Si2Se in Cmcm by LDA → ΔEf -0.15 eV per atom
La₂Fe₂Al₂C in C2/m by PBEsol → ΔEf -0.30 eV per atom
Ta₂RuNiSn₂ in I4̄2d by r2SCAN → ΔEf -0.28 eV per atom
Ti8Ga4CN3 in P-3m1 by LAK (remark: doubtful: it includes the strain energy of another functional's geometry) → ΔEf -1.12 eV per atom
Sr2Sb2O7 in Cmc21 by r2SCAN → ΔEf -2.28 eV per atom
W₂MoSe₂S₂Te₂ in Cm by PET-OMAD-S+D3(BJ) (machine-learned potential) → ΔEf -0.57 eV per atom
Cs4CrSe2S2 in C2 by HSE06 → ΔEf -1.07 eV per atom
IrAl₃ in P4₂/mnm by HSE06 (remark: doubtful: it includes the strain energy of another functional's geometry) → ΔEf -0.71 eV per atom
CrIn2Se4 in Imma by r2SCAN → ΔEf -0.70 eV per atom
ordered Hf₀.₇₅Zr₀.₂₅Se₃ in Cm by LDA (remark: doubtful: it includes the strain energy of another functional's geometry) → ΔEf -1.05 eV per atom
Zr₃Al₂O in P4₁32 by PBEsol → ΔEf -1.28 eV per atom
Ba₂In₃GaO₈ in R3̄m by LDA (remark: doubtful: it includes the strain energy of another functional's geometry) → ΔEf -2.15 eV per atom